Calculated properties

Cr3As2O8 (P-1, triclinic), in the Cu3As2O8 lattice; r²SCAN; calculated band gap 1.03 eV
Fe3Rh (Fm-3m, cubic); PBEsol+SOC; calculated band gap 0.00 eV
ordered In0.4Al0.2Ga0.4P0.8As0.2 (Cm, monoclinic), ε_[100] = -1.2%, uniaxial; HSE; calculated band gap 1.96 eV
BaRu2Ge2 (Fddd); SG4; calculated band gap 0.00 eV
hcp Al (P63/mmc), +1.8% shear strain between [0001] and [11-20]; LAK; calculated band gap 0.00 eV [expt.: unstrained Al (Fm-3m): band gap 0 eV (a metal, no gap)]
ErOH (F-43m, cubic); HSEsol; calculated band gap 1.42 eV
V6CrGe (Pm-3, cubic), ε_[001] = -1.2%, uniaxial; MS1; calculated band gap 0.00 eV
La6CuAgAl6Si4 (P-62m); TM; calculated band gap 0.00 eV
BaLaCuS2Se (Cmcm, orthorhombic); BLYP; calculated band gap 1.38 eV
FePt2Ni (P4/mmm, tetragonal), shear strain of +2.25% between the [110] and [001] directions; GGA-PBEsol; calculated band gap 0.00 eV
ScGaInYN4 (Pm, monoclinic); HSE; calculated band gap 2.67 eV
Li2AgAsI6 (R-3, rhombohedral); DFT-LDA; calculated band gap 1.56 eV
Ti2PdSb3 (P-4m2); DFT-LDA; calculated band gap 0.00 eV
chalcopyrite ZnSnAs2, +1.5% isotropic strain within the (001) plane; DFT-LDA; calculated band gap 0.00 eV [expt.: unstrained ZnSnAs2 (I-42d): band gap 0.7 eV]
Mg2ZnS2Se (Cmc2_1, orthorhombic); GLLB-SC; calculated band gap 4.91 eV
ordered MgSe0.1S0.1Te0.8 (C222, orthorhombic); HSE; calculated band gap 3.06 eV